1. hydroxylated monoclinic ZrO2(-111) surface (4.5 bridging OH/nm²), surface Zr atom (bonded to 6 O; 1.4 Å below the adsorbate-free surface's top heavy atom) beside intact adsorbed SiMe3(NMe2), adsorbate coverage of 0.75 per nm²: r2SCAN ΔSCF on r2SCAN+rVV10 geometries (remark: its lab check passed, but had no case like this; its calibration, in a metal, may not carry over; a bond of the surface opens; less sure for a transition metal in a compound) core-level Zr 3d5/2 binding energy (from the vacuum level of the adsorbate-free surface, calibrated to one measured line) 186.38 eV
2. a-Al2O3 (7.2 OH/nm²), pinacolborane adsorbed, surface cell area 1.11 nm²: transition-state theory on HSE06-D3(BJ)//r2SCAN+rVV10 (remark: not checked against measurements; includes a surface proton's move; one patch of a glass that a learned potential made; the slab has a lower form) Arrhenius activation energy of molecular desorption (250 °C) 1.32 eV, log10 of the rate constant of molecular desorption in s⁻¹ (150 °C) 2.8, log10 of the rate constant of molecular desorption in s⁻¹ (250 °C) 5.8, log10 of the rate constant of molecular desorption in s⁻¹ (350 °C) 7.8, log10 of the rate constant of molecular desorption in s⁻¹ (450 °C) 9.3
3. lone cadmium atom on a free-standing one-layer 1H-WSe2 membrane with one vacant Se column (two Se atoms missing), adsorption site, 79-atom periodic sheet: HSE06+rVV10 on r2SCAN+rVV10 geometries highest filled level relative to the vacuum (on the atom's side) -5.49 eV, lowest empty level relative to the vacuum (on the atom's side) -4.00 eV
4. diamond (carbon), point defect N_i, lowest-energy configuration for each charge state: HSE change in formation energy at a hydrostatic volume change of -1.5% (charge +1, Fermi level at the valence band top) 430 meV, change in formation energy at a hydrostatic volume change of +1.5% (charge +1, Fermi level at the valence band top) -418 meV, change in formation energy at -2% biaxial strain in the (001) plane in the most favourable orientation (charge +1, Fermi level at the valence band top) 457 meV, change in formation energy at +2% biaxial strain in the (001) plane in the most favourable orientation (charge +1, Fermi level at the valence band top) -1240 meV, change in formation energy at -1% strain under uniaxial stress along [110] in the most favourable orientation (charge +1, Fermi level at the valence band top) 112 meV, change in formation energy at +1% strain under uniaxial stress along [110] in the most favourable orientation (charge +1, Fermi level at the valence band top) -310 meV
5. clean molybdenum (110) surface, ordered monolayer of the carboxylic acid C19H38O2 (R-COOH → RCOO* + ½ H2, R = octadecyl), surface density 4.09 molecules per nm², 2 in each cell: optB88-vdW on rev-vdW-DF2 geometries (remark: not checked against measurements; a carboxylate has bent over, and binds through its carbon too) reaction energy per molecule (from the uncoated surface and the gas, negative if favourable) -4.45 eV
6. the gas-phase reaction MoCl5 + Si(OH)(OSiH3)3 → Mo(OSi(OSiH3)3)Cl4 + HCl, second reactant: a molecular model of a lone silanol; surface modeled: silica: ωB97M-V//ωB97X-D3(BJ) (remark: not checked against measurements) reaction enthalpy at 298 K -56.1 kJ/mol, Gibbs energy of reaction at 100 °C and 1 bar -31.3 kJ/mol, Gibbs energy of reaction at 200 °C and 1 bar -24.6 kJ/mol, Gibbs energy of reaction at 300 °C and 1 bar -18.0 kJ/mol, Gibbs energy of reaction at 400 °C and 1 bar -11.5 kJ/mol
7. amorphous In-Ga-Zn oxide (In:Ga:Zn = 1:2:1), Ga atom (bonded to 4 O; 2.99 Å from the defect) at interstitial H (charge +1; as a hydroxyl; nearest metals Ga at 2.4 Å, Ga at 2.4 Å, Zn at 2.4 Å, Ga at 2.7 Å and Zn at 2.9 Å): HSE06 on r2SCAN geometries (remark: such values missed their lab check; a learned potential made the glass) quadrupole coupling C_Q of ⁷¹Ga 20.3 MHz
8. neutral K atom interacting with a neutral Rh atom in vacuum, lowest-energy state found, μ > 0 for Rh(δ+) polarity: scalar-relativistic r2SCAN dipole moment (0.6 Å apart) -1.81 D, dipole moment (0.7 Å apart) -2.32 D, dipole moment (0.8 Å apart) -1.25 D, dipole moment (0.9 Å apart) 0.38 D, dipole moment (1 Å apart) 1.37 D, dipole moment (1.1 Å apart) 1.70 D
9. bond-breaking step HCOOH* → CHOH* + oxygen adatom on rhodium (111) with a preadsorbed CO density of 9.9 nm⁻², supercell area of 1.01 nm²: r2SCAN+rVV10//rev-vdW-DF2 (remark: the same calculation in rev-vdW-DF2 missed its lab check on clean surfaces' barriers; the barrier may be too high, as the path starts above the reactants' lowest state; the slab's lower magnetic state isn't used) activation barrier from the adsorbed reactant 2.02 eV, reverse activation barrier from the separately adsorbed products 1.10 eV, energy of the transition state relative to the gas-phase reactant 0.84 eV
10. sinoite (disilicon dinitride oxide), point defect Ti_Si: DD-RSH-CAM (remark: less sure for a partly filled d or f shell; the host's gap may be too wide; this method missed its lab check) transition level above valence band (0/-1) 5.01 eV, transition level below conduction band (0/-1) 3.09 eV, transition level above valence band (-1/-3) 7.42 eV, transition level below conduction band (-1/-3) 0.69 eV
11. otherwise H-saturated Si(001)(2×1), reaction GeH4(g) → GeH3* + H* (dissociative adsorption) at the two atoms of one dimer (bare Si and bare Si), 2.36 nm² supercell: r2SCAN+rVV10 zero-point correction to the activation barrier (from the adsorbed state) -0.02 eV, zero-point correction to the transition-state energy (relative to the separated reactants) 0.00 eV, zero-point correction to the adsorption energy before reaction 0.03 eV, zero-point correction to the reaction energy (from the separated reactants to the product) 0.05 eV
12. N on O's site in amorphous InGaZnO4 (cooled at 270 K/ps), at an O site originally bonded to Ga at 1.82 Å, In at 2.13 Å, In at 2.18 Å, Fermi level at the conduction band minimum, against ½N2 and ½O2: r²SCAN (remark: a learned potential made the glass; not checked against measurements, and a related check on crystals missed; one site in one model) formation energy (charge +1) 5.32 eV, formation energy (charge -1) 4.26 eV
13. pristine Cu(100), recoil ejection of Cu from the surface, kick along the outward normal to the Cu atom, which has 8 Cu-Cu bonds to the surface and is outermost, 1.01 nm² cell at 0 K: r2SCAN molecular dynamics (remark: not checked against measurements; may be off, as the trajectory didn't conserve energy well) outward kinetic energy left to the Cu once it has escaped (estimated after a recoil of 5.133 eV) 0.10 eV
14. [Ag(NH3)2]⁺(aq), linear geom., spin mult. 1: ωB97M-V/SMD//B3LYP-D4 with no outer waters intrinsic atomic orbital charge on Ag 0.66 e, mean intrinsic atomic orbital charge per ammonia ligand 0.17 e, intrinsic atomic orbital charge on the most positive H 0.342 e
15. monoclinic hafnium oxide, H_i–N_O center, charge +1, spin 1/2, on the O site with 3 Hf at a mean 2.08 Å, about C1 symmetry, nucleus: O with 3 Hf at 2.05 to 2.16 Å, 2.5 Å from the atom with the most spin: r2SCAN on HSE06 geometries (remark: this charge is never the stable one; in a test radical the isotropic part was over 25% off the all-electron value) isotropic ¹⁷O hyperfine coupling a -26.5 MHz, axial ¹⁷O hyperfine coupling b (A∥ = a + 2b) -18.6 MHz
16. the gas-phase reaction Ru(C2H5)Cp(CO)2 + SiF(OSiH3)3 → RuCpF(CO)2 + Si(OSiH3)3(CH2CH3), second reactant: a molecular model of a fluoride; surface modeled: silica: PW6B95-D3(BJ)//ωB97X-D3(BJ) (remark: not checked against measurements; part of the path wasn't followed, so the barrier may be higher) activation enthalpy at 298 K (from separated reactants, singlet path) 184.7 kJ/mol